{"compound": "Ag2ZnGeS4", "space_group": "Pmn21", "system": "(010) surface, 13.9 Å film", "method": "PET-OMAD-S (machine-learned potential)", "surface energy [J/m²]": 0.23}
{"compound": "ScAg2Al3", "space_group": "P6/mmm, No. 191", "method": "PET-OMAD-S (machine-learned potential)", "mean atomic volume [A^3/atom]": 17.6}
{"compound": "YO2", "space_group": "C2/m", "system": "(010) surface, 3.7 Å film", "method": "HISS", "theoretical E_gap [eV]": 4.87}
{"compound": "TaV2C2", "space_group": "R-3m, No. 166", "system": "Zr substituting for vanadium, substitution level 1/14", "method": "DFT-r2SCAN", "DOS near EF (about ±0.4 eV) [states/eV per atom]": 0.485}
{"compound": "HfTi2O", "space_group": "Cmmm, No. 65", "system": "(100) surface, 11.4-Å-thick slab", "method": "HSEsol+SOC", "remark": "doubtful: it includes the strain energy of another functional's geometry", "surface energy [J/m²]": 2.22}
{"compound": "IrNiSn4", "space_group": "P4/mmm", "method": "DFT-PBEsol", "compression modulus [GPa]": 111}
{"compound": "Co3PdNi", "space_group": "R3m, No. 160", "system": "(11-20) surface, 5.1-Å-thick slab", "method": "PBEsol+DMFT", "theoretical E_gap [eV]": 0.00}
{"compound": "MgTiNb2O8", "space_group": "C2, No. 5", "system": "neutral Nb vacancy (4-fold site), 24-atom supercell", "method": "vdW-DF2", "remark": "doubtful: the cell isn't fully relaxed", "total magnetic moment per cell [Bohr magnetons]": 5, "largest atomic spin magnetic moment [Bohr magnetons]": 0.921}